Task: estimate the DFT (LDA) result for In6PAs5 in Cm, no. 8 (remark: doubtful: it includes the strain energy of another functional's geometry).
Answer: formation energy from the elements -0.20 eV per atom

When AlCu (η2, C2/m) is measured, the formation enthalpy is -39.9 kJ/mol.
Task: estimate the DFT-PBEsol result for AlCu in Pm-3m.
Answer: formation energy from the elements -0.16 eV per atom

Q: What does PET-OMat-S (machine-learned potential) give for SnSi5Ge6 in Pm, no. 6?
A: The isotropic shear modulus μ (Hill approximation) is 46.05 GPa, the E_VRH is 111.9 GPa, the isotropic Poisson ratio (VRH) is 0.215, the Vickers hardness (empirical model) is 6.954 GPa, the longitudinal acoustic velocity (polycrystalline average) is 5.518 km/s and the transverse wave speed cT in a polycrystalline solid is 3.327 km/s.

Task: estimate the DFT-PBE result for a 2D slab of SnO (under an in-plane biaxial strain of +3%).
Answer: energy difference ΔE with respect to the unstrained lattice 12.86 meV/atom and average in-plane stress (tensile positive) 1.853 N/m

Q: What does PET-OMAD-S (machine-learned potential) give for PdCd3 in Pm-3m, no. 221 (remark: without LO-TO splitting)?
A: The maximum zone-center phonon frequency (no LO-TO splitting) is 175 cm⁻¹.

Task: estimate the PBE+U result for Tl2CoVF7 in Imma.
Answer: formation energy from the elements -2.58 eV per atom

Task: estimate the LAK result for TiMo in R-3m, no. 166.
Answer: electronic density of states near the Fermi level (within about 0.2 eV) 1.130 states/eV per atom, average Fermi velocity 4.053 10⁵ m/s and total-energy difference E − E_Cmmm 271.3 meV/atom

Task: estimate the DFT-PBEsol result for TaNb2VO10 in Pm, no. 6 (uniaxial strain ∥ [010]: +1%).
Answer: volume 13.4 A^3/atom